Computed values

DFT (r2SCAN) predicts that CaScZn2 (No. 123) has a Ca 3d contribution to N(EF) in states per eV per Ca atom of 0.37, a Sc 3d contribution to N(EF) in states per eV per Sc atom of 0.78 and a Zn 3d contribution to N(EF) in states per eV per Zn atom of 0.007.